First-principles data

[PBEsol] grain-boundary diffusion of Ga along the (10-12)[1-210] symmetric tilt boundary of hcp Ru (remark: the same calculation in r2SCAN missed its lab check): energy of substitutional Ga above the most favourable Ga configuration there = 0.00 eV, ΔE(Ga_Ru–V_Ru) vs. the lowest-energy Ga configuration there = 1.39 eV, relative stability of the Ga interstitial/interstitialcy (energy above the lowest-energy Ga state there) = 3.92 eV
[PBEsol] Ga transport along the coincidence interface of Rh(111) with α-Al2O3(0001), Al-terminated, 3:1 surface unit cells, twist angle 30°, in-plane strain in Al2O3 of -2.2% and -2.2% (remark: the same calculation in r2SCAN missed its lab check; an idealized interface; the cell's two interfaces act on each other across the thin layer): energy of substitutional Ga above the most favourable Ga configuration there = 0.00 eV, ΔE(Ga_Rh–V_Rh) vs. the lowest-energy Ga configuration there = 0.43 eV